formula & system & functional & remark & result \\
\hline
TiO$_{2}$ in the rutile structure with Ti partially replaced by Al and V (1 and 1, respectively, in 16 formula units) & most stable configuration found, fully relaxed cell, monoclinic Cm, parent rutile axes with a ≤ b, monodomain, constant strain, T = 0 K & r²SCAN+rVV10 with PBEsol's Born charges and ε∞ & this method missed its lab check; the cell is polar, so this may be a frozen ferroelectric's response; undoped rutile TiO2 comes out much too soft & mean static relative permittivity 155; ε$_{a}$(0) 140; ε$_{b}$(0) 140; c-axis static κ 184 \\
non-crystalline InGaZnO$_{4}$ & O atom (bonded to 1 In, 1 Ga and 2 Zn; to 1 In, 1 Ga and 1 Zn without the defect; 3.53 Å from the defect) at an O vacancy (charge 0; the missing O was bonded to 2 In and 1 Ga; nearest metals In at 1.9 Å, In at 1.9 Å, Ga at 3.0 Å, In at 3.1 Å and Ga at 3.5 Å) & r²SCAN & not checked against measurements; a learned potential made the glass; with the core hole its sign may differ & O 1s BE shift (initial state only) vs. mean O BE of the defect-free film 0.18 eV; O 1s binding energy shift in the initial-state approximation, relative to the same atom without the defect 0.37 eV \\
otherwise bare InP(001)-(2×4) with surface heterodimers & reaction H2(g) + CH3* → H* + CH4(g) (exchange with a surface group; the molecule's H atom bonds to the surface group's C atom, and the rest of the molecule stays on the surface) at a surface In atom, H adsorbed on a neighbouring P atom, 2.77 nm² slab cell & r²SCAN+rVV10 & not checked against measurements & surface reaction barrier from the adsorbed reactant, E$_{act}$ 1.81 eV; apparent barrier referenced to separated reactants 1.77 eV; E$_{a}$,rev (from adsorbed products) 2.35 eV \\
monoclinic (P21/c) ZrO2 with Al on 12.5% of the cation sites and compensating vacancies on 3.12% of the O sites & stress-free, one quasi-random Zr28Al4O62 cell & HSE06 & not checked against measurements & mean high-frequency relative permittivity 4.33 \\